Computed values

Compound  System  Theory  Remark  Result
unsupported 12-cation-layer slab model of the rutile (P42/mnm) TiO₂ (001) surface  bare surfaces  r2SCAN+rVV10  not checked against measurements  effective coordination number in cation layer 1 from the surface, averaged over both faces 3.9; effective coordination number in cation layer 2 from the surface, averaged over both faces 4.9; effective coordination number in cation layer 3 from the surface, averaged over both faces 5.3; effective coordination number in cation layer 4 from the surface, averaged over both faces 5.5; effective coordination number in cation layer 5 from the surface, averaged over both faces 5.6; effective coordination number in cation layer 6 from the surface, averaged over both faces 5.6
Ru(101̄5) with adsorbed CH₃CH₂CH₃  -  detailed balance with unit sticking on optB88-vdW//rev-vdW-DF2  the same calculation in rev-vdW-DF2 missed its lab check on binding energies  log10 k_des (s⁻¹) at 200 °C 9.1; log10 k_des (s⁻¹) at 300 °C 10.3; log10 k_des (s⁻¹) at 400 °C 11.1
non-crystalline In–Ga–Zn oxide with [In]:[Ga]:[Zn] = 1:2:1  O atom (bonded to 1 In, 1 Ga and 1 Zn at 1.86 to 2.15 Å), defect-free, melt-quenched sample 1  HSE06 on r2SCAN geometries  such values missed their lab check; a learned potential made the glass  nuclear quadrupole coupling constant C_Q of ¹⁷O 5.94 MHz
[NiF₃(H₂O)₃]- (solvent: water)  octahedral coordination, spin triplet  ωB97M-V/SMD//B3LYP-D4 with 12 explicit outer waters  -  net IAO charge on the outer-sphere waters -0.26 e